[HSE] ferroelectric NbLiO3, interstitial molybdenum (Mo_i): distance from the Mo atom to its nearest neighbour, O (charge +2) = 2.06 Å, distance from the Mo atom to its nearest neighbour, O (charge 0) = 2.10 Å
[binary-encounter-Bethe (BEB) theory on Hartree-Fock orbitals with an ωB97M-V threshold] gaseous Te(NH2)(NEtMe), name: amido(ethylmethylamido)tellurium (remark: not checked against measurements): peak total electron-impact ionization cross section = 17.6 Å², electron energy at the peak of the ionization cross section = 70 eV
[r²SCAN+rVV10] polar orthorhombic (Pca21) ZrO2 with Cr on 6.25% of the cation sites and compensating vacancies on 1.56% of the O sites, stress-free, one quasi-random Zr30Cr2O63 cell: density = 5.933 g/cm³, effective polar phonon frequency = 308 cm-1
[r²SCAN+rVV10] polar orthorhombic (Pca21) Hf0.5Zr0.5O2 with Si on 6.25% of the cation sites, (001)-oriented film at -3% epitaxial strain, biaxial, one Hf15Zr15Si2O64 special quasirandom structure, uniform switching through the Pbcm phase, oxygen ions passing through the cation planes: volume per cation site (at the transition state) = 31.89 Å³, calculated band gap (at the transition state) = 4.33 eV
[r²SCAN] Rh (Fm-3m, #225), (110) cleavage (remark: this method missed its lab check; r2SCAN probably overstates the clean faces' magnetism; leaves out plastic flow and lattice trapping): Griffith mode-I fracture toughness (lowest over the crack front's directions) = 1.49 MPa m^0.5, Griffith mode-I fracture toughness (highest over the crack front's directions) = 1.57 MPa m^0.5
[PBEsol on HSE06 geometries] alpha-Al2O3, hydrogen-germanium pair (H_i–Ge_Al), charge -1, spin 1/2, about C3 symmetry, nucleus: O with 3 Al at 1.83 to 1.91 Å and 1 Ge at 1.95 Å, 1.95 Å from the atom with the most spin, mean of 3 alike: isotropic ¹⁷O hyperfine coupling a = -49.8 MHz, axial ¹⁷O hyperfine coupling b (A∥ = a + 2b) = -10.4 MHz, quadrupole coupling eQVzz/h of ¹⁷O = 2.38 MHz, net spin on the atom (in its Voronoi cell) = 0.065 electrons
[ωB97M-V/SMD//B3LYP-D4 with 12 explicit outer waters] aqueous [Co(P2O7)(H2O)4]²⁻, octahedral, quartet, ligand bound by 2 phosphoryl O; ligand, in any protonation state: pyrophosphate: total intrinsic atomic orbital charge on the outer waters = -0.47 e
[HSE06 ΔSCF on r²SCAN geometries] beta-Si3N4 (P63/m, #176), antisite nitrogen on the silicon sublattice (NSi), charge -1, atom: N with 2 N at 1.34 to 1.37 Å, part of the defect (remark: such values missed their lab check): core-level N 1s binding-energy shift (relative to the mean over N's sites in the perfect crystal) = 3.02 eV
[rev-vdW-DF2] the reaction CHCHCHCHCH* + O* → CHCHCHCHC* + OH* on Ir(111): C-H distance in the transition state (breaking bond) = 1.39 Å, H-O distance in the transition state (forming bond) = 1.28 Å, magnitude of the transition state's imaginary frequency (rigid slab) = 1631 cm-1, net Bader charge on the adsorbate in the transition state = -1.05 e, zero-point correction to the forward barrier = -0.15 eV
[r²SCAN] a-In–Ga–Zn–O with cation ratio In:Ga:Zn = 5:1:3, In atom (bonded to 6 O; 3.02 Å from the defect) at interstitial H (charge +1; as a hydroxyl; nearest metals In at 2.5 Å, In at 2.6 Å, In at 2.7 Å, In at 2.7 Å and In at 3.0 Å) (remark: such values missed their lab check, which had only other elements; a learned potential made the glass): quadrupole coupling C_Q of ¹¹⁵In = 118 MHz, field-gradient asymmetry η = 0.78
[LAK] F on O's site in a stack of amorphous HfO2 between Ti3AlC(001) electrodes, 1.8 angstrom from the electrode's outer atomic plane at interface no. 1, bonding partners 1 Al and 2 Hf, 7.2×10¹³ per square centimetre (remark: one site in one model): number of Bader electrons that the electrode gains from the defect = 0.28, Bader charge of the F atom = -0.93 e
[r²SCAN-D4//ωB97X-D3(BJ)] gas-phase dissociative ionization e⁻ + Al(nBu)Cl2 → AlCl2 + nBu⁺ (rearranged) + 2 e⁻ (remark: not checked against measurements): thermochemical threshold energy at 0 K = 10.23 eV
[r²SCAN+rVV10//rev-vdW-DF2] CO loss from Ru(CO)2* to give Ru(CO)* and CO* on Ru(0001) with a pre-existing adlayer of 7.9 CO per nm², slab cell with a surface area of 1.02 nm² (remark: this method puts whole depositions too far uphill; an adsorbed state may be short-lived): reaction energy (each species adsorbed separately) = 0.12 eV
[r²SCAN+rVV10] SiOCH model surface of methylated a-SiO2 (2.8 Si-CH3/nm², 1.4 OH/nm²), reaction O-H* + Ru(EtCp)(NC4H4) → O-Ru(NC4H4)* + EtCpH (Ru(EtCp)(NC4H4) = (ethylcyclopentadienyl)(pyrrolyl)ruthenium), in-plane cell area 1.45 nm² (remark: one patch of a glass that a learned potential made; the slab may have a lower form): Bader charge of the reacting O atom at the transition state = -1.57 e, Bader charge of the reacting H atom at the transition state = 0.21 e, Bader charge of the reacting Ru atom at the transition state = 0.84 e
[HSE06 ΔSCF on r²SCAN geometries] amorphous In-Ga-O with In:Ga = 1:2, nearest metal to an H on metal at interstitial H (charge -1) (remark: not checked against measurements; a learned potential made the glass; without the cell's charged background, about 0.2 eV higher per unit of positive charge; some sites include a lasting rearrangement of the glass; most sites probably have a lower form): core-level Ga 2p binding-energy shift (relative to its element's mean in the defect-free film, mean over 4 sites where that is Ga) = -0.41 eV, core-level Ga 2p binding-energy shift (relative to its element's mean in the defect-free film, lowest of 4 sites where that is Ga) = -0.61 eV, core-level Ga 2p binding-energy shift (relative to its element's mean in the defect-free film, highest of 4 sites where that is Ga) = -0.03 eV, core-level In 3d binding-energy shift (relative to its element's mean in the defect-free film, mean over 4 sites where that is In) = -0.22 eV, core-level In 3d binding-energy shift (relative to its element's mean in the defect-free film, lowest of 4 sites where that is In) = -0.74 eV, core-level In 3d binding-energy shift (relative to its element's mean in the defect-free film, highest of 4 sites where that is In) = 0.29 eV
[r²SCAN with HSE06 band edges] Al2MgO4 spinel, carbon atom occupying an aluminum lattice site (CAl) (remark: a further charge may be stable; this method missed its lab check): highest stable charge = 1 e, lowest stable charge = -1 e
[ωB97X-D3(BJ)] gaseous SiCl3(NHMe)⁺, doublet, cation of: trichloro(methylamino)silane: Hirshfeld charge on the Si atom = 0.44 e, Hirshfeld charge on each Cl atom = 0.01 e, Hirshfeld charge on the methylamido ligand = 0.53 e, Hirshfeld spin population on the Si atom = 0.04, Hirshfeld spin population on each Cl atom = 0.03, Hirshfeld spin population on the methylamido ligand = 0.91
[transition-state theory with Eckart tunneling on PW6B95-D3(BJ)//ωB97X-D3(BJ)] gas-phase oxidative addition Mo(CH2CHCH2)Cp(CO) + Si2H6 → Mo(CH2CHCH2)(SiH3)2Cp(CO) (remark: the same calculation in ωB97M-V missed its lab check on rates; part of the path wasn't followed, so the barrier may be higher; overstated, as the saddle lies below the reactants; may be far slower at low pressure): log10 of the rate constant in cm³ molecule⁻¹ s⁻¹ (100 °C, high-pressure limit) = -13.8, log10 of the rate constant in cm³ molecule⁻¹ s⁻¹ (200 °C, high-pressure limit) = -14.1, log10 of the rate constant in cm³ molecule⁻¹ s⁻¹ (300 °C, high-pressure limit) = -14.3, log10 of the rate constant in cm³ molecule⁻¹ s⁻¹ (400 °C, high-pressure limit) = -14.4
[PBE0-D3(BJ)//ωB97X-D3(BJ)] the gas-phase dissociative electron attachment e⁻ + Sn(OH)(dmamp) → Sn(dmamp) + OH⁻, dmamp: 1-dimethylamino-2-methyl-2-propoxo (remark: not checked against measurements): thermochemical threshold energy at 0 K = 2.43 eV
[GGA-PBEsol] iridium silicide (IrSi) (Pnma, #62), random distribution of Si on the Ir sublattice, 3.0 defects per 100 lattice sites, i.e. 6% of the Ir sublattice (remark: part may come from the host's own distortion; a cell changed shape, which a film might not allow): root-mean-square displacement of the atoms from their lattice sites = 0.17 Å, largest principal strain against the perfect crystal at equal volume (in any cell, uncertain by up to 2 points) = 5.8 %
[LAK on r²SCAN geometries] a-In–Ga–Zn–O with cation ratio In:Ga:Zn = 2:1:1, Ga atom (bonded to 4 O; 3.35 Å from the defect) at an O vacancy holding one H (charge +1; as H on metal; the missing O was bonded to 2 Ga and 1 Zn; nearest metals Ga at 1.9 Å, Zn at 1.9 Å, Ga at 2.4 Å, Ga at 2.4 Å and Ga at 3.4 Å) (remark: such values missed their lab check; a learned potential made the glass): quadrupole coupling C_Q of ⁷¹Ga = 12.1 MHz
[HSE06 ΔSCF on r²SCAN geometries] InGaZnO4 with an amorphous structure, In atom (with a share of the trapped electrons; neighbours O at 2.18, 2.27, 2.35 and 2.41 Å; nearest metal Zn at 2.74 Å; 1.62 Å from the defect) at an O vacancy (charge 0; the missing O was bonded to 1 In and 3 Zn; nearest metals In at 1.6 Å, Zn at 1.8 Å, Zn at 2.2 Å, Zn at 2.6 Å and In at 3.2 Å) (remark: not checked against measurements; a learned potential made the glass): core-level In 3d binding-energy shift (relative to its element's mean in the defect-free film) = -0.47 eV
[r²SCAN+rVV10] amorphous HfO2 surface with an OH density of 6.7 nm⁻², tricarbonyl(trimethylenemethane)ruthenium adsorbed on a full inhibitor layer of acetic acid (bound by AcOH + OH* → C2H3O2* + H2O; 6.7 per nm²), in-plane cell area 1.19 nm² (remark: one patch of a glass that a learned potential made): shortest distance from the molecule's H to an inhibitor's O = 2.41 Å, height of the precursor's Ru above the undisturbed layer's top heavy atom = 1.5 Å, net Bader charge of the adsorbed molecule = -0.01 e
[rev-vdW-DF2] NH2 adlayer on Si-terminated Mo3Si(110), slab cell with a surface area of 1.35 nm²: work function (5.9 per nm²) = 2.61 eV, mean Bader charge per adsorbate (5.9 per nm²) = -0.74 e, work function (8.9 per nm²) = 2.66 eV, mean Bader charge per adsorbate (8.9 per nm²) = -0.75 e, work function (10.3 per nm²) = 2.34 eV, mean Bader charge per adsorbate (10.3 per nm²) = -0.70 e
[r²SCAN-D4//ωB97X-D3(BJ)] gas-phase dissociative electron attachment e⁻ + MoCp2Me2 → MoCp2Me + CH3⁻ (remark: not checked against measurements): thermochemical threshold energy at 0 K = 1.82 eV
[B3LYP-D4/C-PCM with no outer waters] [Sn(H3SiO4)(H2O)4]+ in water, roughly square pyramidal, singlet, ligand bound by 1 O, protonated at O ×3; ligand, in any protonation state: silicate: O-H bond length of the most positive H = 0.972 Å, zero-point energy = 377.0 kJ/mol, coordination number of Sn = 5
[r²SCAN on HSE06 geometries] 4H-SiC, vacancy-phosphorus pair (VC–PSi), 4H polytype, charge 0, spin 1/2, on the quasi-cubic site of C and the quasi-cubic site of Si, about Cs symmetry, nucleus: Si with 3 C at 1.89 Å, with the most spin (remark: the isotropic part lacks core polarization): isotropic ²⁹Si hyperfine coupling a = -479 MHz, axial ²⁹Si hyperfine coupling b (A∥ = a + 2b) = -49.1 MHz
[r²SCAN+rVV10//rev-vdW-DF2] loss of one H atom from adsorbed CH3CHCH2 to the surface, forming CH3CCH2* and H*, on Si-terminated WSi2(112) in the tetragonal phase (remark: not checked against measurements): reaction energy (each species adsorbed separately) = 0.06 eV
[r²SCAN on r²SCAN+rVV10 geometries] bare hexagonal La2O3(0001) surface, surface O atom (bonded to 4 La; 1.1 Å below the adsorbate-free surface's top heavy atom) beside reacted acetic acid (split into C2H3O2 (on La) and H (on O)), θ = 0.83 nm⁻² (remark: other products may be lower; a little less sure, as it converged slowly): Bader charge of O (with the core hole, counting its charge) = -0.84 e
[ωB97M-V without VV10//ωB97X-D3(BJ)] gaseous Pt(PF3)4, name: tetrakis(trifluorophosphine)platinum (remark: not checked against measurements): mean static electronic polarizability = 19.6 Å³
[rev-vdW-DF2] CH3CH(O)CH2NCH2 adsorbed on δ-Ni2Si(100) (b < a < c setting) with Ni termination: net Bader charge on the adsorbate = -0.74 e, work function change on adsorption (one adsorbate per 1.05 nm²) = -1.26 eV, highest harmonic wavenumber of the adsorbate = 3102 cm-1
[r²SCAN+rVV10//rev-vdW-DF2] reaction 5 Al(C2H5)3(g) + TiCl4(g) → TiAl(s) + 4 Al(C2H5)2Cl(g) + 7/2 C2H4(g) + 7/2 C2H6(g) (remark: this method missed its lab check, putting depositions too far uphill): electronic reaction energy = -0.26 eV, reaction free energy with each gas at 1 bar (200 °C) = -3.48 eV, reaction free energy with each gas at 1 bar (300 °C) = -4.12 eV, reaction free energy with each gas at 1 bar (400 °C) = -4.74 eV